{"formula": "nitrogen in-diffusion at Cu(100)", "case": "1.7 N atoms/nm², from its most stable site on the surface to that up to 2.15 Å deep", "xc": "r2SCAN+rVV10 on rescaled rev-vdW-DF2 geometries", "overall barrier height excluding zero-point energy [eV]": 2.05}
{"formula": "low-cristobalite SiO2(101) carrying 4.9 single silanol (≡Si–OH) sites per nm²", "case": "etch step (*O)3SiF + HCl(g) + H2O(g) → (*O)2SiClF + *OH + H2O(g) (HCl breaking the Si-O back bond, with H2O as the proton's relay), 1.63 nm² cell", "xc": "r2SCAN+rVV10", "remark": "this method missed its lab check on barriers; a better way to the gas may need less; a lower adsorbed state, with the proton already passed, may exist", "effective activation energy Ea,eff (largest rise from any state to any subsequent state, desorption included) [eV]": 1.93}
{"formula": "aminated m-HfO2(001) (3.8 bridging NH2/nm², 3.8 bridging OH/nm²)", "case": "etch step *Hf + *NH2 + HI(g) → *Hf-I + NH3(g) (HI turning NH2 into NH3), 1.06 nm² cell", "xc": "ωB97M-V//r2SCAN+rVV10", "remark": "not checked against measurements; a better way to the gas may need less; no saddle was found; the surface is metastable, as it has a lower form", "Ea,overall (largest rise from any state to a later one, incl. desorption) [eV]": 1.26}
{"formula": "Cl-covered Si(001)-2×1, strained by −1.5% in its plane", "case": "reaction SiH4(g) + Cl* → H* + SiH3Cl(g) (exchange with a surface group; the two bonds swap partners) at a surface Si atom, 2.29 nm² cell", "xc": "ωB97M-V//r2SCAN+rVV10 with a CCSD(T) cluster correction", "remark": "not checked against measurements; includes a rearrangement after desorption", "Ea,overall incl. desorption (largest energy increase from any state to a later one) [eV]": 1.78}